Relaxed structures from a DFT study of interstitial H in amorphous In-Ga-Mg oxide (In:Ga:Mg = 1:1:1)

They can include metastable forms and reference structures, such as a clean host or a free molecule. Learned potentials proposed many of the starting structures, and made any amorphous part.

A periodic cell (Ga22HIn22Mg22O88, charge +1), relaxed in r2SCAN:
155
Lattice="12.4633 0 0 0 12.4633 0 0 0 12.4633" pbc="T T T"
Mg 4.019 7.668 0.018
Mg 9.171 3.761 0.237
O 10.666 9.773 0.24
O 6.276 11.263 0.198
In 4.15 11.42 0.156
O 8.525 0.809 0.604
O 0.637 11.756 0.837
Ga 11.719 0.853 0.866
O 4.461 9.473 0.942
Mg 6.573 9.475 0.94
O 0.238 5.252 0.983
O 10.717 2.568 1.093
Mg 8.231 7.191 1.119
O 0.735 1.836 1.411
O 0.359 8.039 1.534
O 5.742 1.473 1.622
Mg 11.295 6.575 1.573
O 6.07 4.757 1.75
Mg 1.999 6.12 1.692
O 2.72 4.258 1.772
O 3.315 12.229 1.839
In 7.104 12.26 1.926
In 0.525 10.082 2.034
Ga 9.36 1.598 2.13
O 3.726 7.22 2.094
Mg 9.884 9.717 2.074
Ga 1.647 0.466 2.206
O 8.593 3.377 2.234
In 12.343 3.593 2.189
O 9.762 7.722 2.212
O 6.749 7.946 2.22
O 8.001 10.353 2.233
O 10.643 0.179 2.291
H 0.569 7.636 2.432
Ga 3.974 9.001 2.659
In 6.61 3.02 2.898
In 5.507 6.362 2.865
O 10.986 5.068 3.018
O 2.294 9.488 3.248
O 11.329 10.091 3.337
O 8.085 1.034 3.408
In 4.292 0.698 3.477
O 1.167 6.607 3.524
O 0.791 11.862 3.531
O 2.382 1.602 3.626
Mg 2.822 3.641 3.581
O 5.888 11.933 3.77
O 4.795 2.718 3.926
In 7.134 9.35 3.857
Ga 11.374 11.99 3.88
In 9.327 4.269 4.026
Ga 9.583 7.319 4.042
O 0.739 3.709 4.137
O 8.282 6.072 4.1
O 5.056 9.235 4.149
Ga 1.881 7.998 4.429
O 11.527 1.264 4.742
O 11.187 7.326 4.845
O 7.509 3.54 4.946
In 12.218 5.5 4.875
O 5.564 6.481 4.854
O 8.941 8.922 4.868
Mg 1.792 10.931 4.9
Mg 7.252 0.327 5.101
In 0.967 1.869 5.186
Mg 11.441 9.209 5.279
O 3.48 11.822 5.331
O 3.148 4.46 5.377
O 0.94 9.269 5.442
Mg 5.142 10.783 5.449
Mg 6.952 5.407 5.493
O 10.498 11.352 5.511
O 3.042 7.603 5.729
O 7.259 10.818 5.67
O 10.451 4.501 5.825
In 4.381 2.926 5.979
Mg 4.946 7.894 6.005
Ga 9.007 10.421 6.031
Mg 10.379 0.827 6.223
O 5.74 1.197 6.354
O 8.487 0.893 6.646
O 2.546 1.948 6.635
O 1.046 12.106 6.68
O 0.65 5.856 6.807
Ga 2.837 0.114 6.905
In 7.421 2.711 6.944
In 2.835 5.812 6.865
O 5.193 9.579 7.023
O 5.695 4.044 7.131
O 7.915 5.886 7.079
Ga 9.523 5.06 7.314
O 11.584 8.943 7.338
In 1.186 8.719 7.455
O 9.075 10.411 7.898
O 11.05 0.951 8.017
O 5.25 7.01 7.957
Mg 6.806 10.095 7.995
Ga 5.676 0.637 8.157
O 8.969 3.501 8.21
O 2.549 7.392 8.275
O 4.003 12.293 8.299
Ga 0.089 12.395 8.3
Ga 12.268 5.457 8.384
Ga 6.763 6.169 8.483
Mg 8.798 0.033 8.556
O 10.497 5.962 8.581
Mg 4.28 8.717 8.641
O 2.349 10.016 8.583
Ga 10.711 9.78 8.669
O 6.88 11.897 8.742
O 12.304 3.621 8.779
O 3.023 4.723 8.808
O 6.363 2.146 8.977
Mg 10.595 2.59 9.142
In 4.879 3.728 9.191
In 1.689 2.916 9.327
O 11.884 11.043 9.364
O 1.332 0.735 9.462
O 3.563 2.152 9.607
O 7.904 7.162 9.647
O 6.567 4.818 9.797
O 6.099 9.511 9.848
Ga 3.206 0.344 9.936
Mg 7.875 3.07 9.896
O 9.093 1.48 9.979
O 0.468 6.18 9.967
In 2.537 6.428 10.103
O 10.304 8.82 10.226
Ga 2.221 9.697 10.366
In 9.564 6.191 10.551
Mg 6.565 11.352 10.649
O 3.444 8.367 10.676
Ga 6.773 8.085 10.758
O 8.634 11.353 10.79
O 4.901 0.301 11.046
O 10.319 4.15 10.966
O 2.639 11.387 11.105
O 1.539 3.629 11.331
Mg 0.188 11.487 11.266
O 0.684 9.467 11.361
Ga 9.386 0.478 11.474
In 12.262 4.835 11.466
Ga 9.281 9.813 11.474
Ga 11.645 8.509 11.622
O 11.21 0.349 11.656
O 4.613 3.736 11.691
O 7.397 3.123 11.82
O 5.771 7.046 11.891
O 11.036 6.833 11.984
In 5.706 1.943 12.069
In 6.387 5.036 12.068
O 2.84 6.063 12.136
O 7.942 8.72 12.139
Ga 2.94 4.179 12.433
O 8.441 5.675 12.382

A periodic cell (Ga22HIn22Mg22O88, charge +1), relaxed in HSE06:
155
Lattice="12.4633 0 0 0 12.4633 0 0 0 12.4633" pbc="T T T"
Mg 4.023 7.656 0.006
Mg 9.164 3.762 0.244
O 10.656 9.786 0.231
O 6.272 11.265 0.207
In 4.163 11.429 0.163
O 8.533 0.807 0.61
Ga 11.709 0.855 0.882
O 4.453 9.473 0.929
Mg 6.574 9.479 0.939
O 0.628 11.74 0.851
O 0.23 5.259 0.981
O 10.712 2.572 1.109
Mg 8.236 7.2 1.115
O 0.719 1.83 1.429
O 0.351 8.055 1.544
O 5.761 1.483 1.617
Mg 11.296 6.584 1.566
Mg 1.996 6.123 1.7
O 2.717 4.274 1.773
O 6.078 4.767 1.762
O 3.32 12.255 1.824
In 7.105 12.265 1.927
Ga 9.353 1.598 2.135
O 3.737 7.217 2.087
Mg 9.888 9.723 2.073
In 0.532 10.082 2.062
Ga 1.646 0.463 2.204
O 8.589 3.374 2.244
In 12.336 3.603 2.176
O 9.766 7.729 2.208
O 6.755 7.95 2.212
O 8.002 10.36 2.233
O 10.65 0.199 2.319
H 0.568 7.643 2.43
Ga 3.974 8.998 2.644
In 6.606 3.025 2.895
In 5.516 6.376 2.859
O 10.982 5.074 3.014
O 2.298 9.474 3.248
O 11.332 10.096 3.341
O 8.079 1.034 3.405
In 4.29 0.696 3.473
O 1.152 6.622 3.522
O 0.803 11.851 3.533
O 2.384 1.601 3.615
Mg 2.822 3.642 3.569
In 7.132 9.354 3.843
O 5.883 11.943 3.756
O 4.797 2.706 3.917
Ga 11.386 11.991 3.893
In 9.317 4.288 4.013
Ga 9.59 7.34 4.039
O 0.726 3.718 4.114
O 8.299 6.087 4.097
O 5.066 9.245 4.118
Ga 1.895 7.99 4.435
O 11.566 1.24 4.786
O 5.598 6.5 4.839
O 7.506 3.556 4.939
In 12.198 5.505 4.859
O 11.183 7.337 4.857
O 8.918 8.922 4.863
Mg 1.798 10.932 4.912
Mg 7.245 0.326 5.093
In 0.982 1.905 5.164
Mg 11.465 9.211 5.292
O 3.486 11.815 5.326
O 3.141 4.443 5.372
Mg 5.141 10.769 5.435
Mg 6.976 5.426 5.478
O 0.967 9.261 5.457
O 10.489 11.344 5.504
O 3.065 7.551 5.704
O 7.255 10.821 5.651
O 10.428 4.513 5.807
In 4.38 2.921 5.958
Mg 4.951 7.865 6.026
Ga 8.997 10.42 6.022
Mg 10.384 0.806 6.233
O 5.747 1.202 6.343
O 8.488 0.9 6.639
O 2.55 1.93 6.59
O 1.074 12.046 6.723
O 0.621 5.764 6.794
In 2.775 5.791 6.848
Ga 2.843 0.11 6.897
In 7.415 2.714 6.925
O 5.188 9.571 7.012
O 5.677 4.019 7.125
O 7.907 5.873 7.088
Ga 9.516 5.051 7.31
O 11.604 8.97 7.351
In 1.193 8.786 7.481
O 9.079 10.421 7.886
O 11.068 0.944 8.013
O 5.267 7.028 7.979
Mg 6.78 10.092 8.005
Ga 5.686 0.639 8.138
O 8.962 3.489 8.197
O 2.498 7.38 8.245
O 4.007 12.326 8.295
Ga 0.109 12.403 8.316
Ga 12.258 5.421 8.389
Mg 8.775 0.04 8.544
Ga 6.766 6.167 8.494
O 10.492 5.927 8.591
Mg 4.265 8.711 8.631
O 2.399 10.002 8.61
Ga 10.71 9.807 8.667
O 6.871 11.892 8.74
O 12.305 3.593 8.809
O 3.021 4.728 8.806
O 6.367 2.144 8.953
Mg 10.59 2.569 9.115
In 4.877 3.724 9.161
In 1.688 2.919 9.377
O 11.89 11.055 9.373
O 1.357 0.75 9.461
O 3.565 2.173 9.629
O 7.911 7.134 9.671
O 6.544 4.808 9.791
Ga 3.223 0.355 9.94
Mg 7.863 3.058 9.884
O 6.111 9.509 9.856
O 9.097 1.477 9.974
O 0.472 6.144 9.962
In 2.53 6.431 10.084
O 10.302 8.854 10.222
Ga 2.24 9.706 10.392
In 9.564 6.167 10.566
O 3.436 8.345 10.665
Mg 6.563 11.354 10.653
Ga 6.776 8.078 10.76
O 8.621 11.361 10.804
O 10.328 4.166 10.999
O 4.913 0.32 11.062
O 2.68 11.386 11.11
O 0.679 9.463 11.343
Mg 0.13 11.451 11.299
O 1.533 3.626 11.361
Ga 9.379 0.482 11.475
In 12.267 4.837 11.471
Ga 9.268 9.82 11.473
Ga 11.631 8.524 11.615
O 11.197 0.344 11.68
O 4.619 3.742 11.726
O 7.394 3.123 11.809
O 5.774 7.035 11.883
O 11.032 6.849 11.973
In 5.699 1.96 12.079
In 6.389 5.033 12.072
O 2.832 6.066 12.118
O 7.937 8.725 12.136
Ga 2.946 4.195 12.438
O 8.434 5.674 12.393

A periodic cell (Ga22HIn22Mg22O88, charge +1), relaxed in r2SCAN:
155
Lattice="12.4633 0 0 0 12.4633 0 0 0 12.4633" pbc="T T T"
Ga 2.912 4.215 0
Mg 4.008 7.688 0.008
O 10.781 9.845 0.115
In 4.204 11.414 0.14
Mg 9.185 3.801 0.198
O 6.317 11.254 0.201
O 8.51 0.838 0.594
Ga 11.731 0.825 0.854
O 4.506 9.47 0.944
Mg 6.63 9.464 0.92
O 0.599 11.669 0.854
O 0.265 5.247 1.043
O 10.745 2.571 1.088
Mg 8.326 7.186 1.118
O 0.405 8.093 1.232
O 0.754 1.788 1.392
O 5.726 1.492 1.634
O 6.091 4.772 1.749
Mg 1.956 6.215 1.71
O 2.703 4.302 1.804
Mg 11.48 6.636 1.782
O 3.325 12.191 1.822
In 7.118 12.28 1.911
Mg 9.949 9.78 1.984
Ga 9.376 1.622 2.105
O 3.746 7.239 2.112
In 0.599 9.986 2.091
Ga 1.652 0.406 2.182
O 8.601 3.404 2.212
In 12.395 3.553 2.189
O 9.842 7.77 2.213
O 6.822 7.958 2.228
O 8.063 10.386 2.195
O 10.633 0.166 2.276
Ga 4.012 9.018 2.658
In 5.542 6.39 2.84
In 6.615 3.04 2.896
O 11.005 5.029 3.031
O 2.336 9.456 3.275
O 11.349 10.078 3.317
In 4.306 0.752 3.407
O 8.089 1.077 3.382
O 2.397 1.604 3.588
Mg 2.815 3.711 3.627
O 1.175 6.519 3.564
O 0.819 11.853 3.559
O 5.883 11.979 3.746
In 7.197 9.421 3.82
O 4.786 2.771 3.94
Ga 11.393 11.977 3.859
In 9.324 4.266 4.015
Ga 9.58 7.346 4.03
O 8.285 6.085 4.058
O 5.115 9.266 4.141
O 0.749 3.661 4.164
Ga 1.888 7.927 4.416
O 11.534 1.249 4.722
In 12.218 5.445 4.812
O 11.185 7.304 4.842
O 7.5 3.558 4.946
O 5.5 6.446 4.853
O 8.948 8.909 4.89
Mg 1.82 10.888 4.909
Mg 7.281 0.374 5.071
In 0.993 1.785 5.164
Mg 11.447 9.216 5.252
Mg 6.964 5.433 5.437
O 0.939 9.224 5.403
O 3.481 11.78 5.384
O 3.085 4.471 5.504
Mg 5.199 10.853 5.452
O 10.533 11.332 5.503
O 7.31 10.873 5.558
O 3.078 7.662 5.749
O 10.44 4.503 5.818
Mg 4.993 8.035 5.843
In 4.33 2.869 5.994
Ga 9.021 10.434 6.013
Mg 10.397 0.826 6.212
O 5.763 1.192 6.345
O 8.503 0.913 6.621
O 2.536 1.875 6.627
O 1.012 12.028 6.705
H 11.993 6.913 6.784
In 7.389 2.719 6.94
In 3.451 5.877 6.943
O 0.226 6.216 6.863
Ga 2.8 0.042 6.96
O 5.315 9.583 7.012
O 7.881 5.852 7.058
O 5.594 4.051 7.153
Ga 9.497 5.037 7.309
O 11.641 8.843 7.323
In 1.285 8.711 7.406
O 5.189 6.938 7.84
O 9.069 10.342 7.862
O 11.01 0.926 8.033
Ga 5.719 0.607 8.146
Mg 6.901 10.063 8.056
O 8.95 3.487 8.201
O 2.542 7.316 8.255
O 4.036 12.313 8.313
Ga 0.044 12.351 8.335
Mg 8.875 0.036 8.54
Ga 12.193 5.435 8.507
Ga 6.725 6.122 8.459
O 2.463 9.996 8.525
O 10.432 5.969 8.585
Mg 4.3 8.756 8.61
O 12.316 3.603 8.658
Ga 10.699 9.631 8.652
O 6.943 11.892 8.736
O 3.051 4.716 8.847
O 6.367 2.145 8.95
Mg 10.585 2.595 9.153
O 1.373 0.735 9.343
In 4.858 3.674 9.258
In 1.673 2.914 9.356
O 11.742 11.008 9.356
O 7.811 7.16 9.595
O 3.533 2.149 9.734
O 6.529 4.808 9.789
Ga 3.219 0.334 9.946
Mg 7.874 3.076 9.896
O 6.099 9.516 9.859
O 9.078 1.477 9.986
O 0.445 6.148 10.027
In 2.512 6.428 10.113
O 10.184 8.639 10.127
Ga 2.257 9.723 10.326
In 9.588 6.362 10.54
O 3.459 8.359 10.643
Mg 6.609 11.365 10.654
Ga 6.77 8.089 10.776
O 8.671 11.301 10.8
O 10.324 4.162 10.922
O 4.977 0.315 11.046
O 0.652 9.399 11.117
O 2.757 11.357 11.078
O 1.502 3.658 11.351
Ga 9.364 9.714 11.373
Mg 12.248 11.183 11.391
Ga 9.354 0.457 11.471
In 12.207 4.851 11.56
O 11.175 0.344 11.658
O 4.6 3.769 11.728
O 7.39 3.144 11.816
O 5.764 7.066 11.911
In 5.696 1.971 12.08
In 6.391 5.06 12.064
O 11.024 6.796 12.069
Ga 11.963 8.361 12.051
O 7.998 8.693 12.13
O 2.817 6.094 12.15
O 8.436 5.704 12.327

A periodic cell (Ga22HIn22Mg22O88, charge +1), relaxed in HSE06:
155
Lattice="12.4633 0 0 0 12.4633 0 0 0 12.4633" pbc="T T T"
Ga 2.914 4.232 0.009
Mg 4.012 7.678 -0.001
O 10.769 9.843 0.111
In 4.212 11.415 0.138
Mg 9.181 3.809 0.196
O 6.312 11.258 0.211
O 8.519 0.834 0.599
Ga 11.724 0.828 0.868
O 4.498 9.473 0.937
Mg 6.631 9.47 0.918
O 0.595 11.662 0.87
O 0.258 5.254 1.047
O 10.744 2.576 1.098
Mg 8.327 7.194 1.111
O 0.39 8.109 1.242
O 0.739 1.785 1.417
O 5.747 1.512 1.629
Mg 1.956 6.214 1.722
O 2.704 4.319 1.81
O 6.109 4.784 1.751
Mg 11.481 6.642 1.784
O 3.331 12.231 1.787
In 7.124 12.284 1.91
Mg 9.951 9.776 1.987
Ga 9.372 1.626 2.104
O 3.756 7.238 2.104
In 0.599 9.987 2.104
Ga 1.652 0.403 2.182
O 8.608 3.406 2.222
In 12.389 3.562 2.18
O 9.843 7.771 2.211
O 6.827 7.963 2.219
O 8.065 10.392 2.192
O 10.643 0.189 2.304
Ga 4.011 9.014 2.65
In 5.55 6.4 2.823
In 6.625 3.057 2.894
O 11.009 5.032 3.034
In 4.327 0.792 3.345
O 2.333 9.44 3.271
O 11.355 10.082 3.318
O 8.081 1.083 3.373
O 2.413 1.603 3.576
Mg 2.812 3.728 3.628
O 1.177 6.522 3.573
O 0.832 11.845 3.562
O 5.865 12 3.727
In 7.198 9.421 3.804
O 4.796 2.784 3.929
Ga 11.407 11.977 3.871
In 9.323 4.282 4.01
Ga 9.591 7.36 4.029
O 8.309 6.093 4.059
O 5.126 9.269 4.12
O 0.743 3.666 4.15
Ga 1.9 7.92 4.428
O 11.572 1.224 4.765
In 12.209 5.448 4.802
O 5.537 6.46 4.825
O 11.192 7.315 4.841
O 7.504 3.57 4.942
O 8.928 8.905 4.882
Mg 1.833 10.874 4.905
Mg 7.273 0.378 5.057
In 1.014 1.805 5.14
Mg 11.468 9.217 5.264
Mg 6.986 5.449 5.422
O 0.959 9.214 5.421
Mg 5.204 10.846 5.436
O 3.479 11.735 5.408
O 3.094 4.466 5.511
O 7.312 10.882 5.512
O 10.526 11.32 5.496
O 3.109 7.638 5.727
O 10.423 4.514 5.809
Mg 5.007 8.025 5.83
In 4.33 2.861 5.973
Ga 9.008 10.432 5.997
Mg 10.403 0.803 6.223
O 5.77 1.193 6.338
O 8.504 0.918 6.611
O 2.547 1.849 6.578
H 12.005 6.886 6.778
O 1.023 11.988 6.761
In 7.383 2.718 6.926
In 3.423 5.88 6.945
O 0.205 6.166 6.855
Ga 2.801 0.026 6.953
O 5.342 9.567 7.003
O 7.866 5.839 7.065
O 5.582 4.014 7.153
Ga 9.485 5.031 7.308
O 11.647 8.856 7.334
In 1.271 8.755 7.433
O 5.169 6.92 7.841
O 9.06 10.342 7.844
O 11.007 0.915 8.04
Ga 5.722 0.604 8.133
Mg 6.899 10.058 8.075
O 8.938 3.477 8.191
O 2.492 7.308 8.234
O 4.031 12.343 8.317
Ga 0.049 12.356 8.359
Mg 8.858 0.052 8.528
Ga 12.183 5.41 8.508
Ga 6.71 6.111 8.462
O 2.489 9.977 8.545
O 10.424 5.94 8.594
Mg 4.292 8.746 8.586
O 12.316 3.583 8.682
Ga 10.685 9.646 8.65
O 6.938 11.889 8.737
O 6.362 2.137 8.94
O 3.051 4.721 8.858
Mg 10.574 2.583 9.134
In 4.849 3.662 9.231
O 1.368 0.747 9.378
In 1.659 2.916 9.417
O 11.736 11.009 9.366
O 7.8 7.129 9.61
O 3.523 2.164 9.754
O 6.5 4.796 9.784
Mg 7.858 3.063 9.887
O 6.11 9.512 9.869
Ga 3.223 0.345 9.951
O 9.08 1.478 9.988
O 0.452 6.118 10.019
In 2.507 6.43 10.099
O 10.154 8.652 10.11
Ga 2.271 9.721 10.344
In 9.588 6.355 10.544
O 3.454 8.339 10.633
Mg 6.61 11.367 10.659
Ga 6.771 8.081 10.779
O 8.664 11.305 10.814
O 10.331 4.188 10.946
O 4.981 0.332 11.064
O 0.658 9.405 11.125
O 2.788 11.352 11.074
O 1.49 3.66 11.388
Ga 9.354 9.714 11.37
Mg 12.233 11.178 11.402
Ga 9.355 0.456 11.472
In 12.207 4.869 11.567
O 11.17 0.336 11.68
O 7.383 3.145 11.808
O 4.6 3.773 11.759
O 5.763 7.055 11.905
In 5.685 1.988 12.084
In 6.393 5.058 12.061
O 2.805 6.1 12.139
O 11.03 6.813 12.051
Ga 11.964 8.376 12.064
O 7.992 8.697 12.128
O 8.43 5.71 12.327

A periodic cell (Ga22HIn22Mg22O88, charge +1), relaxed in r2SCAN:
155
Lattice="12.4633 0 0 0 12.4633 0 0 0 12.4633" pbc="T T T"
Mg 9.169 3.795 0.197
O 10.754 9.828 0.174
O 6.316 11.242 0.228
In 4.212 11.446 0.162
O 8.47 0.784 0.624
Ga 11.694 0.82 0.863
O 4.442 9.464 0.887
O 0.564 11.644 0.872
O 0.219 5.228 0.991
Mg 6.595 9.455 0.969
O 10.723 2.551 1.105
Mg 8.301 7.183 1.092
O 0.385 8.007 1.285
O 0.737 1.758 1.389
O 5.716 1.439 1.634
Mg 1.897 6.257 1.581
Mg 11.368 6.557 1.677
O 2.65 4.335 1.767
O 6.025 4.747 1.794
O 3.296 12.113 1.874
Mg 9.855 9.786 2.047
In 7.095 12.206 2.005
Ga 9.339 1.596 2.106
O 3.686 7.244 2.085
O 6.757 7.854 2.123
In 0.505 9.955 2.088
Ga 1.617 0.354 2.176
O 8.577 3.386 2.199
In 12.408 3.547 2.173
O 9.833 7.766 2.169
O 10.594 0.13 2.272
O 7.947 10.271 2.352
Ga 3.929 9.05 2.604
In 5.444 6.383 2.832
In 6.598 2.99 2.898
O 11.048 5.011 3.061
O 2.235 9.434 3.264
O 8.085 1.074 3.423
O 11.303 10.059 3.352
In 4.256 0.681 3.477
Mg 2.852 3.558 3.502
O 2.354 1.561 3.565
O 0.76 11.849 3.579
O 1.439 6.399 3.708
O 5.888 12.031 3.831
O 4.755 2.718 3.896
In 7.1 9.003 3.921
Ga 11.34 11.981 3.871
In 9.338 4.212 3.99
O 8.465 6.084 4.046
Ga 9.74 7.344 3.994
O 5.021 9.386 4.019
O 0.773 3.662 4.148
H 2.156 5.846 4.103
Ga 1.901 8.047 4.505
O 11.48 1.274 4.716
O 6.003 6.988 4.734
O 11.414 7.327 4.678
O 7.453 3.641 4.919
O 9.005 8.841 4.915
In 12.164 5.366 4.952
Mg 1.76 10.974 4.982
Mg 7.256 0.321 5.125
In 0.954 1.783 5.144
O 3.231 4.612 5.22
Mg 11.456 9.206 5.285
Mg 7.104 5.578 5.38
Mg 5.155 10.81 5.4
O 3.459 11.845 5.367
O 0.979 9.272 5.533
O 10.483 11.354 5.501
O 3.182 7.476 5.594
O 7.25 10.773 5.672
O 10.395 4.469 5.839
In 4.353 2.972 5.935
Ga 8.996 10.395 5.995
Mg 4.974 7.922 6.085
Mg 10.359 0.834 6.221
O 5.742 1.25 6.35
O 8.469 0.947 6.631
O 2.546 1.994 6.574
O 1.013 12.15 6.677
O 0.661 5.723 6.804
Ga 2.816 0.163 6.941
In 7.364 2.767 6.92
In 2.837 5.818 6.878
O 5.17 9.622 7.019
O 5.596 4.079 7.147
O 7.878 5.863 7.088
Ga 9.485 5.04 7.344
O 11.506 8.924 7.313
In 1.073 8.845 7.607
O 5.189 7.012 7.937
O 9.03 10.404 7.865
O 10.98 0.917 8.046
Mg 6.82 10.138 7.959
Ga 5.698 0.66 8.146
O 8.93 3.49 8.217
O 2.472 7.452 8.21
Ga 0.037 12.379 8.345
O 4.012 12.361 8.305
Ga 12.254 5.413 8.39
Mg 8.821 0.059 8.532
O 10.498 5.975 8.541
Ga 6.701 6.156 8.478
O 2.345 10.11 8.6
Mg 4.28 8.782 8.657
Ga 10.602 9.701 8.679
O 6.898 11.925 8.743
O 12.262 3.584 8.787
O 2.984 4.75 8.799
O 6.339 2.182 8.962
Mg 10.549 2.586 9.181
In 4.835 3.727 9.205
O 1.375 0.754 9.334
In 1.65 2.915 9.361
O 11.788 10.992 9.351
O 7.844 7.156 9.612
O 3.528 2.189 9.719
O 6.513 4.821 9.795
O 6.093 9.529 9.832
Mg 7.841 3.088 9.902
Ga 3.219 0.365 9.954
O 9.041 1.476 10.008
O 0.444 6.153 9.958
In 2.494 6.487 10.062
O 10.193 8.672 10.156
Ga 2.238 9.785 10.392
In 9.596 6.341 10.51
O 3.431 8.394 10.62
Mg 6.598 11.352 10.654
Ga 6.768 8.104 10.751
O 8.661 11.29 10.805
O 10.286 4.172 10.925
O 4.969 0.323 11.05
O 2.733 11.419 11.124
O 0.654 9.406 11.212
O 1.5 3.645 11.353
Ga 9.343 9.71 11.412
Mg 12.226 11.184 11.405
Ga 9.314 0.447 11.488
In 12.207 4.833 11.472
O 11.142 0.332 11.668
O 4.599 3.772 11.74
O 7.383 3.147 11.832
O 5.734 7.051 11.838
O 11.014 6.786 12.04
In 5.703 1.966 12.096
In 6.38 5.064 12.07
O 2.791 6.112 12.103
Ga 11.933 8.357 12.084
O 7.964 8.705 12.142
O 8.427 5.693 12.337
Ga 2.911 4.227 12.429
Mg 4.006 7.695 12.427

A periodic cell (Ga22HIn22Mg22O88, charge +1), relaxed in HSE06:
155
Lattice="12.4633 0 0 0 12.4633 0 0 0 12.4633" pbc="T T T"
Mg 9.162 3.801 0.198
O 10.744 9.831 0.169
O 6.308 11.251 0.237
In 4.218 11.451 0.16
O 8.481 0.78 0.627
Ga 11.686 0.822 0.877
O 4.437 9.465 0.867
O 0.562 11.638 0.885
O 0.217 5.235 1.001
Mg 6.603 9.468 0.966
O 10.715 2.557 1.113
Mg 8.3 7.194 1.085
O 0.374 8.027 1.291
O 0.717 1.759 1.414
O 5.737 1.456 1.633
Mg 1.907 6.252 1.587
Mg 11.369 6.568 1.675
O 2.659 4.349 1.768
O 6.042 4.762 1.803
O 3.303 12.155 1.848
Mg 9.857 9.783 2.049
In 7.096 12.216 2.003
Ga 9.331 1.597 2.108
O 3.706 7.239 2.075
O 6.767 7.871 2.123
In 0.51 9.959 2.106
Ga 1.614 0.354 2.175
O 8.574 3.384 2.21
In 12.382 3.556 2.166
O 9.831 7.768 2.168
O 10.604 0.154 2.299
O 7.952 10.286 2.344
Ga 3.936 9.045 2.58
In 5.466 6.399 2.825
In 6.594 3.002 2.897
O 11.035 5.022 3.059
O 2.247 9.415 3.245
O 8.077 1.074 3.418
O 11.306 10.06 3.351
In 4.256 0.687 3.464
Mg 2.845 3.56 3.491
O 2.357 1.56 3.563
O 0.771 11.832 3.576
O 1.445 6.408 3.72
O 5.878 12.039 3.817
O 4.753 2.716 3.888
In 7.096 9.032 3.906
Ga 11.353 11.98 3.881
In 9.319 4.239 3.98
O 8.457 6.101 4.045
Ga 9.729 7.36 3.992
O 5.031 9.396 3.984
O 0.749 3.672 4.124
H 2.143 5.838 4.111
Ga 1.941 8.048 4.505
O 5.99 6.983 4.729
O 11.391 7.328 4.694
O 11.52 1.249 4.759
O 7.448 3.655 4.915
In 12.138 5.371 4.943
O 8.977 8.846 4.901
Mg 1.751 10.986 5.004
Mg 7.248 0.321 5.115
In 0.966 1.823 5.129
O 3.195 4.587 5.226
Mg 11.479 9.201 5.289
Mg 7.107 5.591 5.379
Mg 5.151 10.797 5.387
O 3.46 11.832 5.365
O 1.002 9.262 5.527
O 10.473 11.349 5.489
O 3.195 7.45 5.606
O 7.248 10.78 5.651
O 10.37 4.481 5.822
In 4.345 2.968 5.915
Ga 8.988 10.394 5.985
Mg 4.984 7.889 6.117
Mg 10.361 0.814 6.227
O 5.746 1.252 6.338
O 2.548 1.974 6.538
O 8.468 0.951 6.623
O 1.036 12.101 6.721
O 0.629 5.659 6.797
Ga 2.822 0.156 6.931
In 7.357 2.766 6.903
In 2.778 5.793 6.867
O 5.179 9.611 7.011
O 5.579 4.054 7.132
O 7.868 5.856 7.095
Ga 9.476 5.034 7.341
O 11.537 8.951 7.317
In 1.095 8.871 7.601
O 9.034 10.406 7.851
O 10.988 0.909 8.042
O 5.212 7.029 7.969
Mg 6.812 10.136 7.966
Ga 5.706 0.657 8.126
O 8.919 3.481 8.204
O 2.427 7.42 8.194
O 4.014 12.389 8.302
Ga 12.244 5.38 8.398
Ga 0.049 12.384 8.359
Mg 8.807 0.065 8.522
O 10.492 5.945 8.549
Ga 6.71 6.155 8.495
O 2.387 10.073 8.614
Mg 4.283 8.781 8.657
Ga 10.609 9.716 8.674
O 6.894 11.921 8.742
O 12.264 3.556 8.804
O 2.982 4.746 8.795
O 6.34 2.18 8.935
Mg 10.543 2.57 9.155
In 4.831 3.719 9.171
O 1.382 0.761 9.354
In 1.642 2.912 9.412
O 11.79 11.002 9.36
O 7.853 7.127 9.642
O 3.526 2.204 9.73
O 6.489 4.807 9.789
O 6.106 9.526 9.839
Mg 7.828 3.074 9.89
Ga 3.232 0.374 9.955
O 9.047 1.475 10.005
O 0.452 6.115 9.957
In 2.491 6.479 10.049
O 10.18 8.69 10.141
Ga 2.249 9.778 10.406
In 9.607 6.328 10.523
O 3.425 8.371 10.611
Mg 6.601 11.354 10.658
Ga 6.775 8.099 10.755
O 8.654 11.296 10.816
O 10.299 4.199 10.953
O 4.974 0.342 11.065
O 2.767 11.411 11.114
O 0.657 9.415 11.214
O 1.494 3.645 11.383
Ga 9.339 9.713 11.404
Mg 12.213 11.182 11.415
Ga 9.316 0.449 11.488
In 12.214 4.844 11.487
O 11.138 0.327 11.687
O 7.38 3.147 11.82
O 4.605 3.773 11.773
O 5.742 7.042 11.837
O 11.024 6.804 12.031
In 5.696 1.981 12.106
In 6.384 5.06 12.068
O 2.786 6.112 12.09
Ga 11.935 8.375 12.098
O 7.961 8.713 12.138
O 8.422 5.695 12.346
Ga 2.919 4.237 12.436
Mg 4.015 7.683 12.414
